{"formula": "(2×2) phase of fcc-site O on Ir(111) at 1/4 ML coverage", "case": "O atom (bonded to Mo) of intact adsorbed MoO2Cl2, coverage 0.98 per nm²", "xc": "RPBE ΔSCF on r2SCAN+rVV10 geometries", "remark": "not checked against measurements; a bond of the surface opens", "chemical shift of the oxygen 1s binding energy relative to oxygen bonded to molybdenum in MoO₂Cl₂ vapour, corrected by adding the work function of the adsorbate-free surface [eV]": -3.05}
{"formula": "silicon carbide", "sg": "F4̄3m", "case": "Ti substituting for Si at the (110) antiphase boundary, after sliding sideways from the ideal structure, charge 0", "xc": "DFT-r2SCAN", "remark": "not checked against measurements; the reference site may not be converged", "segregation energy at the site closest to the fault plane (negative = bound) [eV]": 0.424, "E_seg at the most stable site near the fault, negative for binding [eV]": -0.366}